First-principles data

- aqueous conversion of [FeF2(OH)(H2O)3] (distorted octahedral, sextet) to [FeF2(OH)(H2O)] (tetrahedral, sextet), balanced by liquid water: PBE0-D3(BJ)/SMD//B3LYP-D4 with no outer waters (remark: not checked against measurements) ΔG° at 25 °C 1.5 kJ mol⁻¹
- isolated He⁰–Fe⁰ atom pair, lowest electronic state found, the interaction energy over the bare nuclei's repulsion: scalar-relativistic r²SCAN (remark: not checked against measurements) screening function χ at an internuclear separation of 0.05 Å 0.693, screening function χ at an internuclear separation of 0.07 Å 0.613, screening function χ at an internuclear separation of 0.1 Å 0.517, screening function χ at an internuclear separation of 0.125 Å 0.455, screening function χ at an internuclear separation of 0.15 Å 0.404, screening function χ at an internuclear separation of 0.2 Å 0.320